a threefold-coordinated Ge with a dangling bond, bonded to two Ge and one Si, near the interface of SiO2 on strain-relaxed Si0.25Ge0.75(001) (0.5 Å into the Si0.25Ge0.75 from interface 2, total charge 0, reaction: Ge• + HCl → Ge-Cl + H) was studied in r²SCAN+rVV10 (remark: one path at one site in one model; the released atom ends up bonded, not free; not checked against measurements), where its energy of the final state relative to the neutral dangling bond alone and HCl in the gas equals -0.53 eV.